{"compound": "isolated Ni adatom on Mo(110) under 1.5% biaxial compressive strain", "method": "r2SCAN+rVV10", "d_min(adatom–Mo) at the saddle point of the lowest-energy hopping path [angstrom]": 2.33, "height above the topmost atom of the clean surface at the saddle point of the lowest-barrier hop [angstrom]": 1.84, "q_Bader(TS), lowest-barrier hop [e]": -0.34, "size of the adatom's Hirshfeld spin moment at the activated state of the easiest hop [Bohr magnetons]": 0.00}
{"compound": "TiSi2 (titanium silicide)", "space_group": "Fddd", "system": "rhodium diffusion via vacancies, starting from Rh on Si's site and a vacancy of Si, whose lowest pair has Rh moved to Ti's site, axes a < b < c", "method": "RPBE on r2SCAN geometries", "remark": "not checked against measurements; activation energies built on it missed their lab check", "3D migration barrier [eV]": 1.34, "E_saddle,max (solute hops) − E_min (solute–vacancy pair) [eV]": 1.35}
{"compound": "reaction Ni(tmeda)Cl2* → NiCl2* + tmeda* on Ni/Si-terminated NiSi(111) precovered with 5.2 CH3 per nm²", "system": "1.54 nm² cell, tmeda: tetramethylethylenediamine", "method": "rev-vdW-DF2", "remark": "this method missed its lab check on clean surfaces' barriers; the clean surface's value is doubtful; DFT didn't follow the whole path; it binds differently on the clean surface", "ΔΔE_TS (covered − clean, each vs. gas phase) [eV]": 2.19}
{"compound": "AuAl2 intermetallic", "space_group": "Fm-3m", "system": "gallium substitutional on gold, rich limits set by the pure elements or spontaneous vacancies, ignoring other compounds", "method": "optB86b-vdW on r2SCAN geometries", "remark": "not checked against measurements", "dissolution energy of Ga from bulk Ga (Au-rich) [eV]": 1.41, "dissolution energy of Ga from bulk Ga (Al-rich) [eV]": 0.09}
{"compound": "amorphous SiO2 with 4.1 OH per nm²", "system": "band of the Si-O stretch of OH bonded to Si (the higher in wavenumber of 2 such; one mode per cell) at the reacting site after the step O-H* + O-Hf(OH)3* → (O)2Hf(OH)2* + H2O (earlier: HfCl4 binds at O-H and loses Cl as HCl, then H2O replaces the grafted group's Cl with OH, releasing HCl (three times)), 1.5 nm² cell", "method": "r2SCAN+rVV10", "remark": "such values missed their lab check in r2SCAN+rVV10; one small patch, and a learned potential made the glass; the product may have lower forms", "harmonic wavenumber [1/cm]": 1062, "ν̃_harm with H replaced by ²H [1/cm]": 1022}
{"compound": "bare Rh(111) substrate", "system": "ordered monolayer of the phosphonic acid C8H19O3P (R-PO(OH)2 → RPO3* + H2, R = octyl)", "method": "optB88-vdW on rev-vdW-DF2 geometries", "remark": "this kind of calculation missed its lab check", "most stable coverage by energy per molecule (among 3.22, 4.02 and 4.6) [molecules/nm²]": 4.02}
{"compound": "gaseous MgH(iPr)", "system": "name: hydrido(isopropyl)magnesium", "method": "binary-encounter-Bethe (BEB) theory on G0W0 levels//ωB97X-D3(BJ)", "remark": "not checked against measurements", "Maxwell-averaged electron ionisation rate coefficient ⟨σv⟩ at Te = 2 eV [m³/s]": 6e-16, "Maxwell-averaged electron ionisation rate coefficient ⟨σv⟩ at Te = 3 eV [m³/s]": 4.1e-15, "Maxwell-averaged electron ionisation rate coefficient ⟨σv⟩ at Te = 5 eV [m³/s]": 2.3e-14, "Maxwell-averaged electron ionisation rate coefficient ⟨σv⟩ at Te = 10 eV [m³/s]": 1.1e-13}
{"compound": "S adsorbed on clean Ir(100), coverage 6.8 nm⁻²", "system": "1.18 nm² cell", "method": "RPBE//r2SCAN+rVV10", "remark": "r2SCAN+rVV10 missed its lab check on level shifts", "surface work function [eV]": 4.73, "work function change relative to the unmodified surface [eV]": -0.67}